Calculated properties

Calculations on substitutional In on the Ge site in tetragonal ordered Sn0.5Ge0.5S2 (space group I-4, No. 82) (1 in 5) with GGA-PBEsol yield a unit-cell edge length a of 5.571 Å, a length of lattice vector c of 9.751 Å, a ⟨d⟩ from the doped site to its 4 NNs of 2.463 Å and a volume change per atom of -0.820 %. With GGA-PBEsol, we obtain for a 2D form of ScBi2SbTe6 a unit-cell edge length a of 4.241 Å, a length of lattice vector b of 7.420 Å and a geometric thickness (center to center of the outermost atoms) of 7.344 Å. With r²SCAN, we obtain for trigonal Al3PAsSb (space group P3m1, No. 156) a unit-cell edge length a of 4.081 Å and a length of lattice vector c of 10.04 Å. Calculations on substitutional Ag on the Os site in Cr3Si-type Mo3Os (1 in 8) with r²SCAN yield a unit-cell edge length a of 4.982 Å, a ⟨d⟩ from the doped site to its 12 NNs of 2.826 Å and a volume change per atom of 0.448 %. With GGA-PBE, we obtain for GaInN2 (space group R-3m) a unit-cell edge length a of 3.177 Å, a length of lattice vector c of 15.64 Å, a density of 7.744 g/cm3, an average nearest-neighbor distance of 2.217 Å and a shortest interatomic distance d_min of 2.181 Å. With r²SCAN, we obtain for substitutional I on the Te site (site 1 of 2) in orthorhombic Y4SeSTe4 (space group Imm2, No. 44) (1 in 12) a unit-cell edge length a of 4.499 Å, a length of lattice vector b of 19.75 Å, a length of lattice vector c of 7.864 Å, a ⟨d⟩ from the doped site to its 4 NNs of 3.311 Å and a volume change per atom of 0.151 %. With GGA-PBE, we obtain for Ba3Zr2HfO9 (space group P-3m1) a unit-cell edge length a of 5.963 Å and a length of lattice vector c of 7.303 Å. Calculations on Co3Ni3P4 (space group Pmm2) with GGA-PBE yield a unit-cell edge length a of 3.165 Å, a length of lattice vector b of 6.395 Å, a length of lattice vector c of 5.838 Å, a density of 6.699 g/cm3, an average nearest-neighbor distance of 2.183 Å and a mean separation ⟨d⟩ between nickel and its 4 closest neighbors of 2.241 Å. With r²SCAN, we obtain for substitutional In on the Al site (11-fold site) in trigonal Pt2Al3 (space group P-3m1, No. 164) (1 in 18) a unit-cell edge length a of 4.221 Å, a length of lattice vector c of 5.234 Å, a ⟨d⟩ from the doped site to its 11 NNs of 2.883 Å and a volume change per atom of 1.487 %. Calculations on monoclinic In2GaAl3N6 (space group Cm, No. 8) with GGA-PBEsol yield a unit-cell edge length a of 11.91 Å, a length of lattice vector b of 3.248 Å, a length of lattice vector c of 7.796 Å and an angle β between the conventional lattice vectors a and c of 104.9 °. With GGA-PBEsol, we obtain for N substituting for O (site 2 of 6) in MgCdZn4O6 (space group P1) (1 in 12) a unit-cell edge length a of 3.281 Å, a length of lattice vector b of 5.288 Å, a length of lattice vector c of 8.743 Å, a ⟨d⟩ from the doped site to its 4 NNs of 1.980 Å and a volume change per atom of -0.118 %. Calculations on FeCo2Ni (space group Pmm2) with GGA-PBEsol yield a unit-cell edge length a of 2.460 Å, a length of lattice vector b of 4.011 Å, a length of lattice vector c of 4.272 Å, a density of 9.156 g/cm3, an average nearest-neighbor distance of 2.453 Å and a mean separation ⟨d⟩ between cobalt and its 12 closest neighbors of 2.461 Å. Calculations on a thin film exposing the (10-10) face of ordered W0.5Mo0.5Ge (about 8 Å thick) with GGA-PBEsol yield a unit-cell edge length a of 3.143 Å, a length of lattice vector b of 7.265 Å, an average nearest-neighbor distance of 2.500 Å and a geometric thickness (center to center of the outermost atoms) of 7.223 Å. Calculations on substitutional Zn on the Al site (11-fold site) in δ-Al3Ni2 (1 in 18) with GGA-PBE yield a unit-cell edge length a of 4.033 Å, a length of lattice vector c of 4.928 Å, a ⟨d⟩ from the doped site to its 11 NNs of 2.683 Å and a volume change per atom of 0.040 %. In the lab, LaIrSi3 (I4mm) shows a = 4.278, c = 9.831 Å (BaNiSn3 type, powder x-ray diffraction). Calculations on LaIrSi3 (space group I4mm) with GGA-PBE yield a unit-cell edge length a of 4.298 Å, a length of lattice vector c of 9.894 Å, a density of 7.547 g/cm3, an average nearest-neighbor distance of 2.549 Å and a shortest interatomic distance d_min of 2.393 Å. Calculations on substitutional S on the P site (next to 6 Nb) in orthorhombic TaNb3AsP3 (space group Pmm2, No. 25) (8.33% S) with GGA-PBE yield a unit-cell edge length a of 3.360 Å, a length of lattice vector b of 3.381 Å, a length of lattice vector c of 11.53 Å, a ⟨d⟩ from the doped site to its 6 NNs of 2.551 Å and a volume change per atom of -0.162 %.